| Compound | Space group | Case | Theory | Remark | Result |
|---|---|---|---|---|---|
| C54-titanium disilicide | - | Mg replacing Ti | DFT-PBEsol | not checked against measurements | formation energy change ΔE_form for a -1.5% hydrostatic change in cell volume 74 meV; formation energy change ΔE_form for a +1.5% hydrostatic change in cell volume -77 meV; formation energy shift under -2% in-plane biaxial strain on (001) 68 meV; formation energy shift under +2% in-plane biaxial strain on (001) -118 meV; change in defect formation energy at -1% strain under uniaxial stress along [100] 1 meV; change in defect formation energy at +1% strain under uniaxial stress along [100] -7 meV |
| Zr(NMe2)4 adsorbed on bare Ta(110) | - | undissociated, 0.81 molecules/nm² | rev-vdW-DF2 | - | shortest N-Ta bond length between adsorbate and surface 2.27 angstrom |
| low-density a-InGaZnO4 (ρ = 5.24 g/cm³) | - | O atom (bonded to 1 Ga and 2 Zn; 2.85 Å from the defect) at interstitial H (charge -1; as a hydroxyl; nearest metals Zn at 2.4 Å, Zn at 2.4 Å, Ga at 2.7 Å, In at 3.0 Å and Zn at 3.4 Å) | LAK on r2SCAN geometries | such values missed their lab check; a learned potential made the glass; metals trap two of the electrons, and in HSE06 such forms are almost never as stable as charge +1; includes a lasting rearrangement of the glass | NQCC C_Q for ¹⁷O 4.87 MHz |
| ZrO2:Ce (Pca2₁, Ce on 6.25% of cation sites) | - | Zr30Ce2O64 SQS (one configuration), (111) film strained biaxially by -1%, collective polarization reversal, anions crossing the cation planes, Pbcm-mediated | DFT (r2SCAN) | not checked against measurements | ferroelectric switching energy barrier 137.7 meV per formula unit; energy of the switched state relative to the initial state, with the dopant sites unchanged 2.6 meV per formula unit; c-axis spontaneous polarization, half the polarization change on switching 68.4 μC/cm² |
| hydroxylated β-Ga2O3(010) bearing 5.8 terminal OH and 5.8 μ-OH per nm² | - | band of the antisymmetric Ga-O stretch of OH bonded to two Ga (mixed with the skeletal bend at OH bonded to two Ga; Ga-O stretch of OH bonded to Ga; 8 modes per cell), 1.4 nm² supercell | r2SCAN+rVV10 | such values missed their lab check in r2SCAN+rVV10; noisy force constants; less sure, as it couples to atoms that were held | harmonic frequency ω of the band's lowest-frequency mode 571 cm^-1; highest harmonic frequency in the band 615 cm^-1; harmonic vibrational wavenumber for light polarised along the surface normal 584 cm^-1; ω_harm (E ∥ surface) 591 cm^-1 |
| amorphous In-Zn-O with In:Zn = 2:1 | - | O atom (neighbours In at 2.14 Å (which has 5 O), In at 2.19 Å (5 O), In at 2.24 Å (6 O), In at 2.28 Å (6 O)), defect-free, melt-quenched sample 1 | r2SCAN ΔSCF | not checked against measurements; a learned potential made the glass | O 1s BE shift vs. mean O BE of the defect-free film 0.07 eV |
| V_O near the SiO2/GaN interface on the polar faces of GaN | - | 4.1 Å deep in a-SiO2 on N-face GaN (000-1), interface 2, 2 Si neighbours | hybrid DFT (HSE06) | one site in one model; a metastable level; this method missed its lab check | (+1/0) charge transition level above the a-SiO2 VBM 1.84 eV; CTL (+1/0) depth below the a-SiO2 CBM 5.63 eV |
| amorphous Si30B8O72 (borosilicate glass, 4 B : 15 Si) | - | one Ar atom, bottleneck of one supercell, Si7B3O10 ring, centered 2.34 Å from the nearest atom of the pristine host, shortest guest–host distance 2.71 Å for Ar···B | rev-vdW-DF2 on r2SCAN+rVV10 geometries | not checked against measurements; the glass is a bond-switching model | permeation barrier (highest point on the lowest-barrier path through the glass, relative to the free gas) 0.57 eV; bottleneck energy of the easiest diffusion path through the glass, relative to the most stable site 0.86 eV |
| clean (010) face of orthorhombic NiSi (Pnma, shortest axis b) | - | Cl atom (in Cl4Si2; bonded to Si, and to Ni of the surface) of reacted Si2Cl6 (split into Cl4Si2 (on Ni and Si) and 2 × Cl (on Si)), θ = 0.89 nm⁻² | r2SCAN+rVV10 | the thin slab distorts; the surface is metastable, as it has a lower form; other products may be lower | Cl–Si bond length 2.13 angstrom; adsorbate–substrate bond distance d(Cl–Ni) 2.54 angstrom; vertical position with respect to the top non-H surface atom prior to adsorption 2.6 angstrom |
| the gas-phase dissociative electron attachment e⁻ + NiF2 → NiF + F⁻ | - | - | CCSD(T)//ωB97X-D3(BJ) | not checked against measurements | minimum energy thermochemically required for the reaction at 0 K 1.88 eV |
| H2* + Cl* → HCl* + H* over Ru(0001) at an Cl precoverage of 6.9 per nm² | - | 1.02 nm² surface supercell | optB88-vdW//rev-vdW-DF2 | the same calculation in rev-vdW-DF2 missed its lab check on clean surfaces' barriers | activation energy relative to the separately adsorbed reactants 1.07 eV |
| α-cristobalite SiO2(101) with 4.9 Cl per nm² | - | etch step (*O)3SiCl + HF(g) + HF(g) → (*O)3SiF + HCl(g) + HF(g) (HF replacing Cl, with a second HF as the proton's relay), 1.63 nm² cell | HSE06-D3(BJ)//r2SCAN+rVV10 | not checked against measurements | energy of co-adsorption of both molecules prior to reaction (exothermic negative) -0.50 eV; energy of the separated products relative to the separated reactants -0.42 eV; energy of reaction from infinitely separated reactants to surface-bound products prior to desorption -0.89 eV; energy change on desorption of both gaseous product molecules 0.48 eV |
| SiHCl2(ads) → SiHCl(ads) + Cl(ads) on Ni-terminated δ-Ni2Si(100) (axes b < a < c) | - | - | harmonic transition-state theory on rev-vdW-DF2 | this method missed its lab check on barriers | log10 of the forward rate constant in s⁻¹ at 200 °C 10.5; log10 of the forward rate constant in s⁻¹ at 300 °C 10.9; log10 of the forward rate constant in s⁻¹ at 400 °C 11.2; log10 k_b (s⁻¹ per site, unit coverages) at 300 °C 10.0 |
| wurtzite AlN with Ga on 16.7% of the cation sites and Y on 16.7% of the cation sites | - | stress-free, one quasi-random Al32Ga8Y8N48 cell, single domain | r2SCAN+rVV10 | this method missed its lab check | piezoelectric charge constant d33 8.6 pm/V; piezoelectric charge constant d31 -3.7 pm/V; piezoelectric charge constant d15 -4.4 pm/V; substrate-clamped piezoelectric response d33,f along c 5.67 pm/V |
| α-alumina | #167 | Os replacing Al, spin magnetic moments of 1 and 2 μB in charge states -4 and -5, respectively, metastable in charge state -4 | hybrid DFT (HSE06) | one charge is never the lowest (negative U); the same atoms are lower as another defect; an unsure charge correction | mass-weighted atomic displacement between the relaxed -4 and -5 charge states 4.21 amu^½ Å; maximum displacement of any atom between the q = -4 and q = -5 geometries 0.26 angstrom |
| amorphous In-Ga-O with In:Ga = 1:1 | - | O atom (bonded to 3 In at 2.04 to 2.18 Å), defect-free, melt-quenched sample 2 | DFT (r2SCAN) | such values missed their lab check; a learned potential made the glass; the sign means little, as η is near 1 | NQCC C_Q for ¹⁷O 5.28 MHz; EFG asymmetry parameter η 0.95 |
| hydrogenated amorphous silicon carbonitride (SiCN:H) with 21% H (modelled as Si46N32C26H28) | - | reaction Si-H + NH3 → Si-NH2 + H2 of one molecule with one Si-H bond, at one 1.49 Å bond picked for a low product, with the attacked Si bonded to 1 H, 2 N and 1 C, and the leaving H to 1 Si, at the transition state | r2SCAN+rVV10 | the glass is a bond-switching model | QTAIM charge of the attacked Si center 2.96 e; net Bader charge on the departing H -0.52 e; QTAIM charge of the molecule's N atom -1.51 e; Bader charge q(H) of the transferred atom 0.38 e |
| the gas-phase ion-pair formation e⁻ + BH(NH2) → B(NH2)⁺ + H⁻ + e⁻ | - | - | CCSD(T)//ωB97X-D3(BJ) | not checked against measurements | minimum energy thermochemically required for the reaction at 0 K 11.24 eV |
| hexagonal lanthanum oxide | #164 | H at an interstitial site, q = -1 | DFT (r2SCAN) | such values missed their lab check | ΔE_B(O 1s) relative to the perfect crystal (initial state, mean of 6 atoms 2.6 Å from the defect centre) -0.09 eV; ΔE_B(O 1s) relative to the perfect crystal (initial state, mean of 2 atoms 3.0 Å from the defect centre) -0.01 eV; ΔE_B(O 1s) relative to the perfect crystal (initial state, mean of 2 atoms 4.6 Å from the defect centre) -0.13 eV |
| clean Mo(110) | - | reaction SiH3* → SiH2* + H* (further dissociation; following SiH4 → SiH3* + H*; the grafted Si is bonded to three Mo of the surface), surface cell area 1.12 nm² | r2SCAN+rVV10 | not checked against measurements | reaction energy (negative = exothermic) -0.23 eV; reaction energy to the product at the most stable site found -0.46 eV |
| germanium (100) surface in the 2×1 reconstruction with one hydrogen atom at each end of every dimer | - | etch step (*Ge)2(*GeH)GeH + CF2(g) → (*Ge)(*GeH)GeH-CF2-*Ge (CF2 inserting into the Ge-Ge back bond), 1.28 nm² supercell | RPBE//r2SCAN+rVV10 | r2SCAN+rVV10 missed its lab check on barriers | activation energy from the adsorbed state 0.59 eV; transition-state energy relative to the separated reactants 0.82 eV; E_a,rev 1.46 eV; overall reaction barrier, taken as the greatest climb from any state to one after it 0.82 eV |
| clean Si-Co-Si trilayer-terminated CoSi2(111) | - | O atom (bonded to S) of intact adsorbed SOCl2, θ = 0.91 nm⁻² | r2SCAN ΔSCF on r2SCAN+rVV10 geometries | its lab check passed, but had no case like this; at best metastable, as a reacted form is lower | O 1s BE (vs. E_F, one-point calibration to experiment) 530.65 eV |
| silicon nitride wet-etch step in which aqueous H3O⁺ breaks the Si-N bond of the model cluster Si(NH2)(OH)2-NH2 by acid hydrolysis | - | 3 added explicit waters, c(etchant) = 1 mol/L, associative path instead of the lowest path located | ωB97M-V/SMD//B3LYP-D4 | this method missed its lab check; ωB97M-V's Si-N barriers are far below those from measured etch rates | Gibbs free energy barrier at 25 °C (largest rise from the reactants or any preceding minimum) 29.2 kJ mol⁻¹ |
| elementary step cyclo[CH2CH2CH2CH2CH2CH2CH2CH]* → cyclo[CH2CH2CH2CH2CH2CH2CHCH]* + H* over Si-terminated IrSi(011) (lattice parameters b < a < c) | - | - | rev-vdW-DF2 | - | carbon-hydrogen distance in the activated complex (bond being broken) 1.72 angstrom; imaginary frequency of the transition state (magnitude, rigid slab) 319 cm^-1; q_Bader(ads) at the TS -0.35 e; ΔZPE‡ (forward) -0.18 eV |
| amorphous Si3N4 with 4.3 NH2 and 4.3 NH per nm² | - | reaction N-H* + SiMe3(NMe2) → N-SiMe3* + HNMe2 (first ligand exchange), surface cell area 1.16 nm² | RPBE//r2SCAN+rVV10 | r2SCAN+rVV10 missed its lab check on barriers; its edge-sharing tetrahedra may be unusually reactive; one patch of a glass that a learned potential made | activation energy from the adsorbed state 1.57 eV; transition-state energy relative to the separated reactants 1.90 eV; E_a,rev (from adsorbed products) 1.53 eV; overall reaction barrier, maximum energy rise from any state to a subsequent state, including product desorption 1.90 eV |
| gas-phase reaction Co(CO)2(NO)(PEt3) → Co(CO)2(NO) + PEt3 | - | - | a collision-limit estimate on ωB97M(2)//PBE0-D3(BJ) | not checked against measurements; the functionals disagree widely; far from the other functionals | log10 of an upper bound on the high-pressure rate constant in s⁻¹ at 200 °C -14.5; log10 of an upper bound on the high-pressure rate constant in s⁻¹ at 300 °C -8.4; log10 of an upper bound on the high-pressure rate constant in s⁻¹ at 400 °C -4.2 |
| zinc-blende InP | F-43m | Na on In's site, in its lowest form at each charge | DFT (r2SCAN) | - | E(−1/−2) - E_VBM 0.35 eV; pressure coefficient of ε(-1/-2) − E_V -1 meV/GPa; pressure coefficient of the depth of the (-1/-2) charge transition level below the conduction band edge 86 meV/GPa |
| dissociative ionization of gas-phase AlClBr2 by electron impact to give AlClBr⁺ + Br + 2e⁻ | - | - | PBE0-D3(BJ)//ωB97X-D3(BJ) | not checked against measurements | minimum energy thermochemically required for the reaction at 0 K 11.90 eV |
| amorphous SiBCN with 8% H (modelled as Si28B24N54C8H10) | - | one CO molecule, at one cell's lowest site, centred 3.14 Å from the nearest atom of the undisturbed glass, closest contact O to H 2.79 Å, at rest | r2SCAN+rVV10 | the glass is a bond-switching model; for the intact gas, which may also react with the glass | atoms-in-molecules (AIM) net molecular charge -0.04 e; bond length of the molecule 1.139 angstrom; maximum displacement magnitude among the glass matrix atoms 0.07 angstrom; strain energy of the glass network 0.00 eV |
| gas-phase dissociative ionization e⁻ + Al(iPr)3 → Al(iPr)2 + iPr⁺ + 2 e⁻ | - | - | r2SCAN-D4//ωB97X-D3(BJ) | not checked against measurements | minimum energy thermochemically required for the reaction at 0 K 10.10 eV |
| C2H5(ads) → CH3CH(ads) + H(ads) on TiSi(210) (Si termination, b < c < a setting) | - | - | optB88-vdW//rev-vdW-DF2 | not checked against measurements | ΔE_r (each adsorbed species calculated separately) -0.20 eV |
| gaseous SI2⁻ | - | doublet, anion of: sulfur diiodide | ωB97X-D3(BJ) | - | Hirshfeld partial charge on sulfur -0.30 e; minimum Hirshfeld charge on a single I atom -0.50 e; max. Hirshfeld charge on one I atom -0.20 e; Hirshfeld spin population on the S atom 0.46; minimum Hirshfeld atomic spin population ρ_s(I) 0.07; maximum Hirshfeld spin population on a single I atom 0.46 |